Within r2SCAN+rVV10, the Ca-ended CaSnO₃(010)–Ru(0001) interface is found to have a spacing of 2.37 Å. Within r2SCAN+rVV10, the Sr-ended SrZrO₃(010)–Re(0001) interface is found to have a spacing of 2.43 Å. AgMg(110) on HfO2(−111) (baddeleyite structure) was studied in r2SCAN+rVV10, where its spacing equals 1.83 Å. Within r2SCAN+rVV10, the Ca-ended CaSnO₃(010)–Cu(001) interface is found to have a spacing of 2.21 Å. the ZnO(10−10)–Cu(001) interface was studied in r2SCAN+rVV10, where its spacing equals 2.02 Å. Within r2SCAN+rVV10, the LaScO₃(100)–Cd(0001) interface is found to have a spacing of 2.54 Å. Within r2SCAN+rVV10, the baddeleyite-type HfO₂(−111)–CuPd(110) interface is found to have a spacing of 1.56 Å. In(101) on LiTaO3(11−20) (lithium niobate structure) was studied in r2SCAN+rVV10, where its spacing equals 2.22 Å. the PbO(001)–Ir(111) interface was studied in r2SCAN+rVV10, where its spacing equals 2.56 Å. Within r2SCAN+rVV10, Au(111) on Bi2O3(010) (bismite structure) is found to have a spacing of 2.37 Å. the La₂SiO₅(100)–Ag(111) interface was studied in r2SCAN+rVV10, where its spacing equals 2.59 Å. the ZnWO₄(010)–Ir(001) interface was studied in r2SCAN+rVV10, where its spacing equals 2.01 Å. Within r2SCAN+rVV10, the polar orthorhombic hafnia-type HfO₂(100)–Pd(001) interface is found to have a spacing of 1.65 Å. the tetragonal zirconia-type HfO₂(101)–Pb(001) interface was studied in r2SCAN+rVV10, where its spacing equals 2.56 Å. Within r2SCAN+rVV10, the PbWO₄(101)–CuZn(110) interface is found to have a spacing of 2.31 Å. Within r2SCAN+rVV10, the YF₃(010)–Ti(0001) interface is found to have a spacing of 1.66 Å. the BaO-ended BaSnO₃(001)–Sn(100) interface was studied in r2SCAN+rVV10, where its spacing equals 2.77 Å. Within r2SCAN+rVV10, the CaSnO₃(001)–Ni(111) interface is found to have a spacing of 1.19 Å. Within r2SCAN+rVV10, the LaOBr(001)–Ni(111) interface is found to have a spacing of 2.38 Å. the SrO-ended SrTiO₃(001)–Rh(111) interface was studied in r2SCAN+rVV10, where its spacing equals 2.45 Å. the corundum-type Al₂O₃(0001)–Cu(111) interface was studied in r2SCAN+rVV10, where its spacing equals 2.06 Å. Within r2SCAN+rVV10, the Mg-ended KMgF₃(001)–Al(001) interface is found to have a spacing of 2.37 Å. Within r2SCAN+rVV10, the LiTaO₃(11−20)–Ni(001) interface is found to have a spacing of 1.57 Å. Au(001) on BeO(10−10) (wurtzite structure) was studied in r2SCAN+rVV10, where its spacing equals 2.56 Å.